| crystal | symmetry | functional | result |
|---|---|---|---|
| Pd$_9$SrSb$_2$ | I4$_1$/amd, no. 141 | r2SCAN | states at the Fermi level per eV per atom of its element (Sr 4d) 0.20; states at the Fermi level per eV per atom of its element (Pd 4d) 0.30; states at the Fermi level per eV per atom of its element (Sb 5s) 0.076; states at the Fermi level per eV per atom of its element (Sb 5p) 0.47 |
| Ti4MoCu3 | P4/mmm | r2SCAN | log moment slope with log volume 0.81; hydrostatic bulk modulus 142 GPa |
| SnAuLa | P6$_3$mc, no. 186 | r2SCAN | electrons per atom (filled shells, La 5d) 2.1; band centre from the Fermi level (filled shells, La 5d) -2.88 eV; electrons per atom (filled shells, La 4f) 0.2; band centre from the Fermi level (filled shells, La 4f) -2.23 eV; electrons per atom (filled shells, Au 5d) 9.6; band centre from the Fermi level (filled shells, Au 5d) -5.23 eV |
| PdMgRbCl$_6$ | C2, no. 5 | r2SCAN+rVV10 | electron mass (along b) 5.8 m_e; electron mass (at 3° from [101]) 7.1 m_e; electron mass (at 10° from [10−1]) 40 m_e |
| Pd$_2$La$_3$Ge$_4$ | C2/m, no. 12 | r2SCAN | plasma frequency 2.55 eV; rms Fermi velocity 3.36 ×10⁵ m/s; resistivity times mean free path 28.5 ×10⁻¹⁶ Ω m²; lowest plasma frequency 1.93 eV; highest plasma frequency 2.87 eV; resistivity times mean free path along best axis 23.0 ×10⁻¹⁶ Ω m² |
| USbS | P4/nmm | r2SCAN | field gradient Vzz (Sb) -36.9 ×10²¹ V/m²; field gradient's asymmetry (Sb) 0.00; quadrupole coupling size (Sb) 484 MHz; highest NQR line (Sb) 145 MHz; field gradient Vzz (S) -3.01 ×10²¹ V/m²; field gradient's asymmetry (S) 0.00 |
| CuRb$_2$P | Cmcm, no. 63 | r2SCAN+rVV10 | energy of formation -0.40 eV per atom |
| Pt$_2$Ni$_3$Mn$_2$ | C2/m, no. 12 | r2SCAN | shear modulus 79.5 GPa; Young's modulus 208 GPa; Poisson ratio 0.31; density 12.4 g/cm³; hydrostatic bulk modulus 179 GPa; universal anisotropy index 0.89 |